| formula | system | functional | remark | adsorption energy for molecular (undissociated) adsorption, negative if favorable [eV] |
|---|---|---|---|---|
| a-SiO<sub>2</sub> with an OH site density of 4.1 sites/nm² | MoO2Cl2 adsorbed on a full inhibitor layer of (3-aminopropyl)triethoxysilane (bound by APTES + H* → SiC7H18NO2* + C2H6O; 1.4 per nm²), supercell area of 1.45 nm² | optB88-vdW//r²SCAN+rVV10 | not checked against measurements; one patch of a glass that a learned potential made; the slab has a lower form | -1.02 |
| W(110) (clean surface) | tetrakis(ethylmethylamido)hafnium adsorbed on a full inhibitor layer of butanethiol (bound by BuSH → C4H9* + S* + ½ H2; 2.7 per nm²), less one molecule per cell,, supercell area of 1.48 nm² | rev-vdW-DF2//r²SCAN+rVV10 | not checked against measurements | -1.06 |